Computed values

hexagonal PdNiPt8La2 [#187]
functional: DFT (r2SCAN)
density of states within about 0.4 eV of the Fermi energy: 0.691 states/eV per atom
modulus of rigidity (Hill average): 74.24 GPa
E_VRH: 196.6 GPa
E_mix (ref. LaPt4Ni and LaPt4Pd, both P6/mmm): 17.91 meV atom⁻¹
νH: 0.324
aggregate compressional wave velocity VP: 4.329 km/s